[DFT-r2SCAN] Hg2K (Fd-3m): D_calc = 8.14 g cm⁻³, decomposition energy (negative if stable) = 59 meV atom⁻¹, cohesive energy E_c = 0.83 eV atom⁻¹, DOS at the Fermi level = 0.45 per eV per atom [experiment: Hg2K (α, Hg2K type, orthorhombic, Imma): density = 7.95 g/cm³]
[DFT-r2SCAN] NiCo3N (Pm-3m): D_calc = 8.17 g cm⁻³, decomposition energy (negative if stable) = 97 meV atom⁻¹, cohesive energy E_c = 4.65 eV atom⁻¹, DOS at the Fermi level = 0.99 per eV per atom